Q: What does DFT (LDA) give for NbV2Ir5 [Amm2, #38] (remark: doubtful: it includes the strain energy of another functional's geometry)?
A: The E_mix (ref. V3Ir5 and Nb3Ir5, both Amm2) is 4.293 meV atom⁻¹.

Task: estimate the SG4 result for the (001) surface of LiMgCl2Br [P21/m] (9.0 Å film).
Answer: CBM depth below vacuum 2.87 eV

Q: What does HISS give for an As dopant on a Si site in TiRuSi [Pnma, #62] (1 in 8)?
A: The DOS within ~0.4 eV of EF is 0.254 states/eV per atom.

Task: estimate the DFT-PBEsol result for ordered Sr0.5Ca1.5AuP [Cm, #8] (remark: doubtful: it relaxed to a cell whose proportions differ from the given one's by over 8%).
Answer: mean atomic volume 26.9 Å^3/atom

Q: What does DFT (LDA) give for the neutral O self-interstitial in O2I [P21/c, #14] (24-atom cell, O-rich) (remark: doubtful: it includes the strain energy of another functional's geometry)?
A: The E_form is 1.03 eV.

Task: estimate the DFT-r2SCAN result for a (100) slab of CaCu2Al2 [I4/mmm, #139] (8.3 Å film).
Answer: E_surf 1.13 J m-2

Task: estimate the DFT-PBEsol result for NbMo2N3 [P6322, #182].
Answer: mean atomic volume 10.1 Å^3/atom

Q: What does vdW-DF3-opt1 give for a (100) slab of Ba3Au4 [Immm, #71] (10.9 Å film)?
A: The DOS within ~0.2 eV of EF is 0.649 states/eV per atom.